Simulation summary

- CoNiCu2(11-20) (#160), slab thickness = 3.7 Å: LDA work function φ 4.42 eV
- Pd2Au2Bi, (100) thin film, ≈14-Å-thick layer, indices in the ordered crystal's lattice basis: LDA calculated energy band gap 0.00 eV
- Au2AgZn4(0001) (#166), slab thickness = 13.8 Å: r²SCAN+SOC (remark: doubtful) work function φ 4.20 eV
- MgScNb2N4 (#10), point defect V_Sc^×, 32-atom simulation cell: r²SCAN+SOC electronic DOS in a window of about ±0.4 eV centered on the Fermi energy 0.306 states/eV per atom
- GeS2 (I-42d), In substituting for Ge, 1 in 16: LAK maximum site-projected spin moment 0.082 Bohr magnetons
- BaAgInP2 (C2/m), (001) surface, 9.1 Å film: HSE12 (remark: doubtful: it includes the strain energy of another functional's geometry) surface energy 0.34 J/m^2
- NaAgC2 (#123): r2SCAN V/N 18.4 A^3/atom
- β-LaS2(1 0 0), slab thickness = 12.1 Å: r2SCAN CBM depth below vacuum 3.45 eV
- KNaTl2O2 (#8), point defect Zn_Tl (site 1 of 2), 1 out of 12: r²SCAN+rVV10 (remark: doubtful) substitutional energy 0.30 eV
- ZrCo4P2 (#136), point defect V_Zr^×, 28-atom simulation cell: BEEF-vdW electronic DOS in a window of about ±0.4 eV centered on the Fermi energy 1.079 states/eV per atom, spin polarization near EF -1.78 %, M_tot per cell 0.943 Bohr magnetons, maximum site-projected spin moment 0.072 Bohr magnetons
- BaZn2Al2Ga3 (#8): PBEsol formation energy per atom -0.22 eV atom⁻¹
- HfZrNi3 (#36): PET-OMat-S (machine-learned potential) V/N 15.2 A^3/atom
- MgPb3Sn2Se6 (#156), point defect Mg_Sn^× (site 1 of 2), 36-atom supercell, referenced to the pure elements: PBEsol energy of formation -1.41 eV
- HgZnS2 (P-4m2), Cl substituting for S, 1 in 16: HSE06 calculated largest Eg near the Fermi energy 1.442 eV, calculated gap between the highest occupied and lowest unoccupied levels 0.000 eV
- K2AuAgO4(0 1 0) (#38), slab thickness = 10.7 Å: PBEsol surface energy 0.21 J/m^2
- Zr2CoGa3 (#194): MACE-MPA-0 (machine-learned potential) lowest ω_opt(Γ) (< 0 if imaginary) 88.55 1/cm
- ScNi3Ga2(10-10) (#194), slab thickness = 7.0 Å: SCAN+rVV10 (remark: doubtful: it includes the strain energy of another functional's geometry) surface energy 2.27 J/m^2
- NiV2F12 (#2), 2D form, layer count 1: rVV10 calculated energy band gap 1.09 eV
- RbNaPb2As2(11-20) (#156), slab thickness = 6.4 Å: PBEsol CBM depth below vacuum 3.19 eV
- Cs2MoBr6 (#225), point defect S_Br, 1 out of 24: r2SCAN spin polarization near EF 99.08 %, M_tot per cell 7 Bohr magnetons, maximum site-projected spin moment 1.635 Bohr magnetons
- TiPt9Pd2 (#123), point defect V_Pt^× (site 1 of 4), 24-atom supercell, referenced to the pure elements: BEEF-vdW (remark: doubtful: it includes the strain energy of another functional's geometry) energy of formation 1.17 eV
- CoNi3Cu2(11-20) (#156), slab thickness = 6.2 Å: PET-OMat-S (machine-learned potential) surface energy 2.20 J/m^2
- In5Al3As8 (#160), point defect N_As (site 3 of 8), 1 out of 24: PBE0 calculated largest Eg near the Fermi energy 1.133 eV, calculated gap between the highest occupied and lowest unoccupied levels 1.133 eV
- Ti4WC4N (#166): MGGAC electronic DOS in a window of about ±0.4 eV centered on the Fermi energy 0.296 states/eV per atom
- CrTaC2(1 1 0) (#123), slab thickness = 10.8 Å: LDA magnetization M 0.20 μB per atom
- InAsS3, 2D form: HSEsol VBM depth below vacuum 6.09 eV
- W2O3I4 (#2), point defect Se_I (site 3 of 3), 1 out of 16: rVV10 (remark: doubtful: the cell isn't fully relaxed) M_tot per cell 0.945 Bohr magnetons, maximum site-projected spin moment 0.376 Bohr magnetons
- CsBrF6(11-20) (#166), slab thickness = 14.4 Å: r2SCAN VBM depth below vacuum 8.16 eV
- VMn2Se3 (#6), point defect Os_Mn (8-fold site), 1 out of 8: rVV10 (remark: doubtful: the moment doesn't fit the electron count, so bands are partly filled on this k-mesh) M_tot per cell 2.186 Bohr magnetons, maximum site-projected spin moment 3.003 Bohr magnetons
- TiPdAu (#107): LDA electronic DOS in a window of about ±0.2 eV centered on the Fermi energy 0.542 states/eV per atom, average Fermi velocity 3.510 10⁵ m/s
- Ti5TaCo4(1 1 0) (#123), slab thickness = 8.3 Å: PBEsol magnetization M 0.02 μB per atom
- Cu2InAlO4 (Pmma), neutral O vacancy (next to 2 Al, 1 Cu and 1 In), 32-atom cell: DD-PBE0 calculated largest Eg near the Fermi energy 2.933 eV, calculated gap between the highest occupied and lowest unoccupied levels 2.933 eV